1. TaW (space group Cmmm), +2.4% biaxial strain in the (001) plane, other dimensions held: PET-OMat-S (machine-learned potential) min. optical phonon freq. at Γ (imag. as negative) 127.9 cm^-1